{"formula": "ordered Sn0.2Ge0.8Te", "sg": "R3m", "case": "temperature: 600, bands: hse06, doping: 19", "xc": "Boltzmann transport at a constant relaxation time (r2SCAN's bands fitted to HSE06's, with spin-orbit coupling)", "Seebeck coefficient at 600 K and an electron concentration of 10¹⁹ cm⁻³ in the constant relaxation time approximation [μV/K]": -363, "electron conductivity effective mass at 600 K and a carrier concentration of 10¹⁹ cm⁻³ [m₀]": 0.21, "Fermi surface complexity factor at an electron concentration of 10¹⁹ cm⁻³ and 600 K": 8.2, "peak thermoelectric power factor (PF) for electrons at 600 K with a constant relaxation time of 10 fs [μW/(cm K²)]": 104.6, "peak thermoelectric power factor (PF) for electrons along the most favorable axis at 600 K with a constant relaxation time of 10 fs [μW/(cm K²)]": 108.0, "n-type power factor anisotropy at 600 K (best-axis peak over worst-axis value at the same doping)": 1.1}